DFT results

r2SCAN+rVV10 run on m-phase HfO2 (P21/c) with a titanium content of 6.25% of all cations, coherent with the (111) plane of the polar phase at -1% biaxial strain, in its own most stable orientation, one SQS supercell (Hf30Ti2O64) (remark: the monoclinic phase is strongly distorted) finished: mean Bader charge of Ti = 2.36 e, mean Bader charge of Hf = 2.73 e, mean Bader charge of O = -1.35 e
HSE06 on r2SCAN geometries run on amorphous In-Ga-Zn oxide (In:Ga:Zn = 4:2:3), O atom (bonded to 2 In and 1 Zn; to 3 In and 1 Zn without the defect; 1.51 Å from the defect) at interstitial H (charge +1; as a hydroxyl; nearest metals Zn at 2.2 Å, Zn at 2.6 Å, In at 2.6 Å, In at 2.7 Å and In at 2.8 Å) (remark: such values missed their lab check; a learned potential made the glass) finished: quadrupole coupling C_Q of ¹⁷O = 4.33 MHz
ωB97M-V//r2SCAN+rVV10 run on amorphous Si3N4 surface with 4.3 NH2 nm⁻² and 4.3 NH nm⁻², reaction [C5H7O2]* + Hf(NEtMe)4 → NEtMe* + [C5H7O2]Hf(NEtMe)3 (Hf(NEtMe)4 = tetrakis(ethylmethylamido)hafnium) at a full inhibitor layer of acetylacetone (enol) (bound by Hacac + NH2* → C5H7O2* + NH3; 3.4 per nm²), supercell area of 1.16 nm² (remark: not checked against measurements; from a constrained structure, not a true saddle; its edge-sharing tetrahedra may be unusually reactive; one patch of a glass that a learned potential made; other bonds change too; the slab has a lower form) finished: transition-state energy (relative to the separated reactants) = 5.10 eV, activation barrier (from the adsorbed state) = 6.06 eV
transition-state theory on rev-vdW-DF2//r2SCAN+rVV10 run on bare TiN(100), reaction [C5H4N]* + Hf(NMe2)4 → NMe2* + [C5H4N]Hf(NMe2)3* (Hf(NMe2)4 = tetrakis(dimethylamido)hafnium) at a full inhibitor layer of pyridine (bound by pyridine → C5H4N* + ½ H2; 4.5 per nm²), less one molecule per cell,, 1.78 nm² cell, gas at 10 Pa (remark: not checked against measurements; from a constrained structure, not a true saddle; its electronic state is in doubt; the final products' energy is unknown; with estimated vibrations) finished: log10 of the net rate per site in s⁻¹, ignoring competing reactions (150 °C) = -42.1, log10 of the net rate per site in s⁻¹, ignoring competing reactions (250 °C) = -35.5, log10 of the net rate per site in s⁻¹, ignoring competing reactions (350 °C) = -30.9
DD-RSH-CAM run on Al7BN8 (Cm), Si on Al's site, an ordered alloy, on the 4b site with 4 N neighbours at a mean 1.88 Å (remark: this charge state isn't settled) finished: distance from the Si atom to its nearest neighbour, N (charge +1) = 1.69 Å, displacement of the Si atom from the lattice site (charge +1) = 0.13 Å, distance from the Si atom to its nearest neighbour, N (charge -1) = 1.74 Å, displacement of the Si atom from the lattice site (charge -1) = 0.04 Å
ωB97M-V//r2SCAN+rVV10 run on fluorinated wurtzite ZnO(10-10), with 11.9 F per nm², ligand transfer F* + GeCl4 → Cl* + GeFCl3, which hands Cl to a top Zn atom (originally bonded to 4 F and 1 O), 1.34 nm² cell (remark: not checked against measurements; the surface is metastable, as it has a lower form) finished: adsorption energy before reaction (negative if bound) = -0.57 eV, reaction energy (from the separated reactants to the separated products) = -0.43 eV, reaction energy (from the separated reactants to the adsorbed products, before desorption) = -0.94 eV, desorption energy of the gaseous product = 0.51 eV
HSE06 hybrid DFT run on wurtzite AlN with Mg on 18.8% of the cation sites and compensating vacancies on 6.25% of the N sites, stress-free, one quasi-random Al39Mg9N45 cell, single domain (remark: not checked against measurements) finished: piezoelectric constant e33 = 1.86 C/m², piezoelectric constant e31 = -0.55 C/m², piezoelectric constant e15 = -0.32 C/m², piezoelectric constant e31,f of a clamped film = -1.33 C/m²
LAK + Landauer transport run on bcc Mo(110) / one sheet of graphene / bcc Mo(110) junction, bottom-up order, 6:8:6 commensurate surface cells, strain magnitude ≤ 2.3%, twist of 7° then 7° between successive close-packed rows, sheet zigzag rows taken as its close-packed rows (remark: the same calculation in r2SCAN missed its lab check on sharp joins of pure metals; an idealized interface; a layer is distorted or partly rebuilt) finished: specific resistance = 3.12 fΩ m², mean electron reflection probability = 77.8 %, Landauer conductance per area = 0.2498 ×10¹⁵ S/m²
r2SCAN on r2SCAN+rVV10 geometries run on amorphous HfO2 with 6.7 OH per nm², O atom (bonded to C, and to Hf of the surface) of intact adsorbed tBuCOOH, coverage 0.84 per nm² (remark: one small patch, and a learned potential made the glass; at best metastable, as a reacted form is lower) finished: Bader charge of O (ground state) = -1.26 e, Bader charge of O (with the core hole, counting its charge) = -0.73 e, adsorbate's gain of Bader electrons with the core hole (which overstates the charge transfer) = 0.14
LC-ωPBE-D3(BJ)/SMD//B3LYP-D4 run on breaking of the Ge-O bond in a cluster model of GeO2, Ge(OH)F2-OGe(OH)3, on reaction with H3PO4 in the aqueous phase, plus 3 explicit H2O, etchant conc. 1 M, proceeding associatively (remark: this method missed its lab check; the change with temperature is unreliable) finished: log10 of the Eyring rate per bond in s⁻¹ (80 °C, 1 mol/L of etchant) = 7.6, log10 of the Eyring rate per bond in s⁻¹ (160 °C, 1 mol/L of etchant) = 7.4
HSE06 on r2SCAN geometries run on reduced-density amorphous InGaZnO4 (ρ = 5.53 g cm⁻³), O atom (of a hydroxyl; neighbours Zn at 1.96 Å (which has 5 O), Zn at 2.11 Å (5 O), In at 2.26 Å (5 O); H at 0.974 Å; 0.97 Å from the defect) at interstitial H (charge +1; as a hydroxyl; nearest metals Zn at 2.3 Å, Zn at 2.4 Å, In at 2.5 Å, Ga at 2.7 Å and Ga at 3.4 Å) (remark: such values missed their lab check; a learned potential made the glass) finished: quadrupole coupling C_Q of ¹⁷O = -5.00 MHz, field-gradient asymmetry η = 0.51
ωB97X-D3(BJ) run on gaseous BHEt, name: ethylhydridoboron finished: B-H distance (center to ligand) = 1.198 Å, B-C distance (center to ligand) = 1.546 Å, C-B-H angle = 127 degrees
rev-vdW-DF2 run on surface reaction CHCHC(CHC)CHCH(ads) + O(ads) → CHCHC(CHC)CHC(ads) + OH(ads) on Ni(111) finished: C-H distance in the transition state (breaking bond) = 1.44 Å, H-O distance in the transition state (forming bond) = 1.30 Å, magnitude of the transition state's imaginary frequency (rigid slab) = 1614 cm-1, net Bader charge on the adsorbate in the transition state = -1.93 e, zero-point correction to the forward barrier = -0.12 eV
r2SCAN-D4//ωB97X-D3(BJ) run on reactant complex of the gas-phase reaction Ru(C2H5)Cp(CO) + SiH3OH → RuH(OSiH3)(C2H5)Cp(CO), singlet; second reactant: a molecular model of a lone silanol, in its smallest model; surface modeled: silica (remark: not checked against measurements) finished: enthalpy at 298 K relative to the separated reactants = -29.8 kJ/mol
r2SCAN+rVV10 run on magnesium-doped Hf0.5Zr0.5O2 in the polar Pca2_1 phase, Mg on 6.25% of cation sites with compensating V_O on 3.12% of O sites, stress-free, single Hf15Zr15Mg2O62 special quasirandom structure, collective polarization reversal through the Pbcm intermediate with oxygen crossing the cation planes finished: mean travel of the anions relative to the cations = 0.749 Å, effective charge of an anion over its travel = -2.00 e
r2SCAN-D4//ωB97X-D3(BJ) run on gaseous BMeBr, name: bromo(methyl)boron finished: adiabatic ionization energy = 6.73 eV